Calculated properties

At the LDA level, Li3H3N2 in Pm shows an average high-frequency dielectric constant of 3.402 and a mean long-wavelength refractive index of 1.845.
According to LDA, BaIn2Te4 in I422, no. 97 has an enthalpy of formation of -0.76 eV atom⁻¹.
At the r2SCAN level, HfRu4VN6 in P3m1 shows an enthalpy of formation of -0.14 eV atom⁻¹.
According to r2SCAN, antifluorite magnesium silicide (uniaxial strain ε = +2% along [111]) has a wavenumber of the lowest-lying optical phonon at the Brillouin zone centre (negative if imaginary) of 258.2 cm-1.